Simulation summary

crystal, symmetry, case, theory, remark, result
InAl3N4, "Cm, monoclinic", N on the In site (N_In), r2SCAN with HSE06 band edges, -, "zero-phonon transition energy for electron capture by the q = +1 defect 1.85 eV; Franck–Condon shift for electron capture at charge +1 1.09 eV; ⟨ħω⟩ (e⁻ capture, initial q = +1) 50 meV; lower bound on the electron–phonon coupling strength (Huang–Rhys S) for electron capture at defect charge +1 21.7; classical ΔEb for nonradiative electron capture at charge +1 0.13 eV; photoluminescence peak energy for radiative recombination of a conduction-band electron with the defect in charge state +1 0.76 eV"
CaCrF5, "C2/c, monoclinic", "(001) face, top layer half a layer of CaF, then F, from the bulk band edges", HSE06, -, conduction band minimum below the vacuum level 3.1 eV
CuGeAsSe, "R3m, rhombohedral", "(0001) face, top layer Cu, then Se and, on the other side, top layer As, then Ge", r²SCAN, -, avg. surface energy γs 0.37 J/m²; mean tensile surface stress averaged over in-plane directions -0.1 N/m
zincblende gallium monoarsenide, -, Cu–C complex (Cu_Ga–C_As), r²SCAN, -, double acceptor level (−/2−) above Ev 0.34 eV; triple acceptor level (2−/3−) above Ev 0.69 eV
Cu2CdGeTe2Se2, C2, "(100) surface, ending in half a plane of Cu over TeSe", r2SCAN+rVV10, -, azimuthally averaged tensile surface stress 0.2 N/m
ZnRh2Se4, Fd-3m, interstitial H, HSE06, -, donor level (+/0) above Ev 0.92 eV; donor level (+/0) below Ec 0.41 eV; acceptor level (0/−) above Ev 0.96 eV; acceptor level (0/−) below Ec 0.37 eV
Sr2SnS5, P21212, "(100) surface, ending in half a plane of Sr2S2 over S", r²SCAN, -, outward relaxation of surface S atoms relative to the slab center -0.02 Å; outward relaxation of surface Sr atoms relative to the slab center -0.41 Å
Zr2SbSe6, C2/m, -, r2SCAN+rVV10, -, calculated band gap energy Eg of the free-standing monolayer 0.00 eV
CoGeS, "P2_1/c, monoclinic", "(100) face, top layer Ge, then Co, from the bulk band edges", HSE06, -, conduction band minimum below the vacuum level 3.7 eV
LuNbO4, P2/c, interstitial Nb, HSE06, -, double donor level (2+/+) above Ev 3.14 eV; double donor level (2+/+) below Ec 1.83 eV; donor level (+/0) above Ev 3.75 eV; donor level (+/0) below Ec 1.22 eV; acceptor level (0/−) above Ev 4.22 eV; acceptor level (0/−) below Ec 0.75 eV
NiVO4, C2/m, "neutral O vacancy, site 4i at 0.14 0 1.0, O-rich", r2SCAN+U, -, ΔEf 0.1 eV
Cu2HgIn2S5, "Cm, monoclinic", "substitutional Mg impurity at the In site (Mg_In), at (0.79, 0, 0.81), Wyckoff 2a", r2SCAN with HSE06 band edges, -, acceptor level (0/−) above Ev 0.03 eV; acceptor level (0/−) below Ec 0.72 eV
Sr2GaAlSe5, "Cmc2_1, orthorhombic", Ga on the Al site (Ga_Al), r2SCAN+rVV10 with HSE06 band edges, -, "ZPL position for hole capture by a center of charge -1 1.96 eV; lattice reorganization energy λ (h⁺ capture, initial q = -1) 0.51 eV; ⟨ħω⟩ (h⁺ capture, initial q = -1) 20 meV; lower bound on the Huang–Rhys factor S for hole capture in charge state -1 26.2; classical energy barrier for hole capture by multiphonon emission at charge -1 1.04 eV; luminescence peak if a centre of charge -1 captures a hole radiatively 1.45 eV"
strontium orthogermanate, "Fddd, orthorhombic", substitutional As impurity at the Ge site (As_Ge), r2SCAN with HSE06 band edges, -, FWHM at 300 K of the luminescence from hole capture by a centre of charge -1 0.73 eV
ZnV2O4, "I4_1/a, tetragonal", "neutral vanadium vacancy (Vac_V), μ_V at the V-rich limit", r2SCAN+U, -, ΔEf 4.0 eV
hafnium zirconate, "Pc, monoclinic", "zirconium–oxygen divacancy (V_Zr–V_O), ordered alloy phase", HSE06, v_Zr can rearrange into a lower defect, "pairing energy (EF at midgap, positive = bound) 3.00 eV"